- MoS3Se3W2, sheet, isotropic in-plane strain of +3%: PBE (remark: doubtful) valence band maximum below the vacuum level 5.27 eV
- tungsten disulfide, sheet, +3.2% in-plane uniaxial strain perpendicular to the shortest lattice vector, other dimensions fixed: HSE06@PBE valence band maximum below the vacuum level 5.85 eV
- GeSb2Se4, sheet: LDA (remark: doubtful) valence band maximum below the vacuum level 5.01 eV
- S4SnTi, sheet, uniaxial strain εxx = +3%, x ∥ shortest lattice vector: PBEsol valence band maximum below the vacuum level 6.49 eV
- GeO, sheet, on the lattice of NiO: PBE valence band maximum below the vacuum level 5.00 eV
- HfSSe5Sn2, sheet, εxx = +1%, other strain components zero, x ∥ shortest lattice vector: PBE (remark: doubtful) valence band maximum below the vacuum level 6.02 eV
- ordered TlCl0.5I0.5, sheet, isotropic in-plane strain of +6%: rSCAN (remark: doubtful) valence band maximum below the vacuum level 5.74 eV
- ordered W0.5Mo0.5S2, sheet, uniaxial ΔL/L0 = +2% along the in-plane direction orthogonal to a shortest lattice vector: HSE06@PBE valence band maximum below the vacuum level 5.97 eV
- GaIn2SSe2, sheet: PBEsol valence band maximum below the vacuum level 6.04 eV
- GeS, sheet, -2.4% biaxial strain in its plane: revPBE valence band maximum below the vacuum level 5.09 eV
- Ga5InTe6, sheet, isotropic in-plane strain of +2.4%: PBEsol valence band maximum below the vacuum level 5.18 eV
- NbReS4, sheet, isotropic in-plane strain of +2.4%: LDA valence band maximum below the vacuum level 5.82 eV
- HfS3SeSn, sheet, +1.6% in-plane uniaxial strain perpendicular to the shortest lattice vector, other dimensions fixed: PBE valence band maximum below the vacuum level 6.49 eV
- InSSbTe2, sheet: LDA (remark: doubtful) valence band maximum below the vacuum level 6.08 eV
- MoSe3TeW, sheet, uniaxial ΔL/L0 = +0.75% along the in-plane direction orthogonal to a shortest lattice vector: HSE06@PBE (remark: doubtful) valence band maximum below the vacuum level 5.42 eV
- ordered Hg0.5Zn0.5Br2, sheet: HSE06 valence band maximum below the vacuum level 7.59 eV